1. dissociation of an isolated NbOBr molecule into NbO and Br⁻ upon capture of a free electron: PBE0-D3(BJ)//ωB97X-D3(BJ) (remark: not checked against measurements) reaction threshold energy from thermochemistry at 0 K 0.55 eV
2. the gas-phase dissociative electron attachment e⁻ + AlMe2(OiPr) → AlMe2 + OiPr⁻: B2GP-PLYP-D3(BJ)//ωB97X-D3(BJ) (remark: not checked against measurements) reaction threshold energy from thermochemistry at 0 K 3.33 eV
3. gas-phase dissociative electron attachment e⁻ + CH3C≡CH → C2H⁻ + CH3, parent molecule: propyne: r2SCAN-D4//ωB97X-D3(BJ) (remark: not checked against measurements) reaction threshold energy from thermochemistry at 0 K 2.32 eV
4. gas-phase electron-impact dissociative ionization AsH(SiH3) + e⁻ → H⁺ + As(SiH3) + 2e⁻: PBE0-D3(BJ)//ωB97X-D3(BJ) (remark: not checked against measurements) reaction threshold energy from thermochemistry at 0 K 16.50 eV